Q: What does HISS give for the F<sub>i</sub>–v<sub>Si</sub> pair in 4H-SiC (P6<sub>3</sub>mc) (quasi-cubic Si site, spin moment 1 μB in charge state -2 and 0 μB in charge state -3)?
A: The offset ΔQ of the potential energy curve minima for charge states -2 and -3 is 1.26 amu^½ Å and the maximum displacement of any atom between the q = -2 and q = -3 geometries is 0.22 Å.

Q: What does hybrid DFT (HSE06) give for Mo<sub>Ga</sub> in β-Ga<sub>2</sub>O<sub>3</sub> (Ga site, CN = 6 (O), d<sub>avg</sub> = 2.00 Å, M = 2 μB (q = +1), 3 μB (q = 0))?
A: The offset ΔQ of the potential energy curve minima for charge states +1 and 0 is 1.46 amu^½ Å and the maximum displacement of any atom between the q = +1 and q = 0 geometries is 0.11 Å.

Task: estimate the hybrid DFT (HSE06) result for Pt on Si's site next to Te on Si's site in diamond cubic Si (Fd-3m) (net spin 0 μB at charge +2 and 1 μB at charge +1).
Answer: offset ΔQ of the potential energy curve minima for charge states +2 and +1 1.98 amu^½ Å and maximum displacement of any atom between the q = +2 and q = +1 geometries 0.11 Å